AsN2SbV4 (P-6m2, #187), cell parameters taken from Ti4N2AsSb / HSE06 hybrid DFT / density of states within about 0.2 eV of the Fermi energy: 0.673 states/eV per atom